PET-MAD-S 1.6 (machine-learned potential) gives a hcp Ag(0001) slab (P63/mmc) (film thickness 11.8 Å) an E_surf of 0.90 J m⁻². As measured, Ag (Fm-3m) has a mean surface energy of 1.13 J/m².